Calculations on a silver-on-palladium substitution (8-fold site) in CaPd₅ [P6/mmm] (site fraction 1/30) with r2SCAN meta-GGA yield an energy of substitution of 0.20 eV.

Calculations on tetragonal zircon bismuth vanadium tetraoxide with LAK yield a computed Eg of 3.06 eV.

With optB86b-vdW, we obtain for the Ru₂GeSi(001) surface [P2₁] (4.8 Å thick) an E_vac − EF of 4.86 eV.

With r2SCAN meta-GGA, we obtain for NaLiCuW₂O₈ [P1] a largest on-site spin moment of 0.673 Bohr magnetons.

With r2SCAN meta-GGA, we obtain for cubic zinc thioindate a unit-cell parameter a of 10.64 Å, a crystal density of 4.666 g/cm³, a mean nearest-neighbour distance of 2.447 Å and an average nearest-neighbor distance around Zn (CN = 4) of 2.378 Å. When ZnIn2S4 (Fd-3m) is measured, a = 10.59 Å (spinel, prepared at 40 kbar and 670 K, quenched) and the density is 4.74 g/cm³ (spinel, prepared at 40 kbar and 670 K, quenched).

Calculations on the IrPtCoAl₃(110) surface [P4mm] (6.1 Å thick) with GGA-PBEsol yield a γ_surf of 2.16 J/m^2.

Calculations on the TiZr₂N₃(10-10) surface [P-3m1] (8.3 Å thick) with GGA-PBE yield a mean nearest-neighbour distance of 2.098 Å, a film thickness measured between the outermost atomic centers of 7.042 Å and a separation of the closest pair of atoms of 1.932 Å.

With GGA-PBEsol, we obtain for a nanosheet of Ta₃NbS₈ (remark: doubtful: the cell and its end members may not have kept one structure) a mixing enthalpy ΔH_mix with respect to TaS₂ and NbS₂ in the same 2D structure of -1.665 meV atom⁻¹.

Calculations on YBiGa₂O₆ [R3] with HSE06@PBE yield a computed largest energy gap near the Fermi level of 4.008 eV and a computed HOMO-LUMO energy gap ΔEHL of 4.008 eV.

Calculations on LiNiO₆I [P312] with vdW-DF2 yield a computed minimum direct band gap of 1.213 eV.

Calculations on an aluminum-on-tin substitution in L21 TiFe₂Sn (x_Al = 25%) with GGA-PBEsol yield a unit-cell parameter a of 5.920 Å, an average of the 8 shortest interatomic distances from the doping site of 2.515 Å and a ΔV_atom/V_atom of -2.381 %.

With r2SCAN meta-GGA, we obtain for the WMo(010) surface [Cmmm] (11.1 Å thick) a DOS within ~0.2 eV of EF of 0.669 states/eV per atom.